Mg<sub>2</sub>Ga (P6<sub>3</sub>/mmc), (10-10) surface plane, 10.8 Å thick film; HSE06 (remark: doubtful); D(E) averaged from about 0.2 eV below to about 0.2 eV above E<sub>F</sub> 0.275 states/eV per atom
PdAu<sub>2</sub>Sn<sub>6</sub>, (100)-oriented slab, approximately 10 Å thick, indexed in the ordered unit cell, with Ge on the outermost Sn sites; r²SCAN (remark: doubtful); D(E) averaged from about 0.2 eV below to about 0.2 eV above E<sub>F</sub> 0.493 states/eV per atom
ZrTaC<sub>2</sub> (P4/nmm), (100) surface plane, 4.8 Å thick film; PBEsol; D(E) averaged from about 0.2 eV below to about 0.2 eV above E<sub>F</sub> 0.474 states/eV per atom
Ba<sub>2</sub>SnGe (Amm2); MGGAC; D(E) averaged from about 0.2 eV below to about 0.2 eV above E<sub>F</sub> 0.274 states/eV per atom; ⟨v<sub>F</sub>⟩ 2.971 10⁵ m/s
Au<sub>2</sub>GaTe<sub>3</sub> (Cc), (010) surface plane, 13.1 Å thick film; HSE06; D(E) averaged from about 0.2 eV below to about 0.2 eV above E<sub>F</sub> 0.415 states/eV per atom
TaNi3 (P63/mmc); optB86b-vdW; D(E) averaged from about 0.2 eV below to about 0.2 eV above E<sub>F</sub> 0.505 states/eV per atom
Zr<sub>3</sub>SiN (Cmcm), (100) surface plane, 6.9 Å thick film; LDA; D(E) averaged from about 0.2 eV below to about 0.2 eV above E<sub>F</sub> 0.923 states/eV per atom
BaSr3Zn2 (P4mm); r2SCAN+SOC; D(E) averaged from about 0.2 eV below to about 0.2 eV above E<sub>F</sub> 0.825 states/eV per atom
Ta<sub>2</sub>WC<sub>3</sub> (I4/mmm), (001) surface plane, 19.8 Å thick film; LDA (VWN); D(E) averaged from about 0.2 eV below to about 0.2 eV above E<sub>F</sub> 0.376 states/eV per atom
Sc<sub>3</sub>Pd<sub>2</sub>Ni (P-3m1), (10-10) surface plane, 11.8 Å thick film; HSE06; D(E) averaged from about 0.2 eV below to about 0.2 eV above E<sub>F</sub> 0.544 states/eV per atom
Y<sub>3</sub>Pd<sub>2</sub>Al (P4/mmm), (110) surface plane, 9.8 Å thick film; WC; D(E) averaged from about 0.2 eV below to about 0.2 eV above E<sub>F</sub> 0.620 states/eV per atom
Ta5Nb4Ru (P4/mmm); HSE06; D(E) averaged from about 0.2 eV below to about 0.2 eV above E<sub>F</sub> 0.893 states/eV per atom
Hf<sub>2</sub>Ni (I4/mcm), (100) surface plane, 9.5 Å thick film; TM; D(E) averaged from about 0.2 eV below to about 0.2 eV above E<sub>F</sub> 1.503 states/eV per atom
HfZr2 (Cmcm), (001) surface, 7.6 Å film; r²SCAN; D(E) averaged from about 0.2 eV below to about 0.2 eV above E<sub>F</sub> 1.661 states/eV per atom
PtCu<sub>2</sub>Al<sub>2</sub> (P3m1), (11-20) surface plane, 8.1 Å thick film; r2SCAN+SOC; D(E) averaged from about 0.2 eV below to about 0.2 eV above E<sub>F</sub> 0.404 states/eV per atom
Rh<sub>3</sub>Ni<sub>2</sub>CuAl<sub>6</sub> (C2/m), (001) surface plane, 12.4 Å thick film; r²SCAN; D(E) averaged from about 0.2 eV below to about 0.2 eV above E<sub>F</sub> 0.446 states/eV per atom
SrAl (P6<sub>3</sub>/mmc), (10-10) surface plane, 11.6 Å thick film; HSE06; D(E) averaged from about 0.2 eV below to about 0.2 eV above E<sub>F</sub> 0.647 states/eV per atom
Ag2TcI6 (R-3), sheet, 2 layers; vdW-DF3-opt1 (remark: doubtful: the average over energy may be far from the value at the Fermi level itself, and can even change the other way); D(E) averaged from about 0.2 eV below to about 0.2 eV above E<sub>F</sub> 1.016 states/eV per atom
CoNi<sub>2</sub>Ga<sub>6</sub> (P-3m1), (10-10) surface plane, 6.9 Å thick film; HSE06 (remark: doubtful); D(E) averaged from about 0.2 eV below to about 0.2 eV above E<sub>F</sub> 0.387 states/eV per atom
Y<sub>3</sub>Rh<sub>2</sub>Sn, (101)-oriented slab, film thickness ~10 Å, plane indexed on the ordered lattice; r²SCAN; D(E) averaged from about 0.2 eV below to about 0.2 eV above E<sub>F</sub> 0.571 states/eV per atom
Sc<sub>3</sub>Ru<sub>2</sub>Ir (P-3m1), (10-10) surface plane, 3.9 Å thick film; MS-PBEl; D(E) averaged from about 0.2 eV below to about 0.2 eV above E<sub>F</sub> 0.687 states/eV per atom
Mg<sub>5</sub>Zn (P4/mmm); rev-vdW-DF2; D(E) averaged from about 0.2 eV below to about 0.2 eV above E<sub>F</sub> 0.397 states/eV per atom
BaFeN3 (C2/m); r²SCAN; D(E) averaged from about 0.2 eV below to about 0.2 eV above E<sub>F</sub> 0.356 states/eV per atom; spin polarisation in the vicinity of the Fermi level 11.58 %; highest spin moment of any atom 1.458 μB
Pd (R-3m), (0001) surface plane, 13.6 Å thick film; PBEsol; D(E) averaged from about 0.2 eV below to about 0.2 eV above E<sub>F</sub> 2.260 states/eV per atom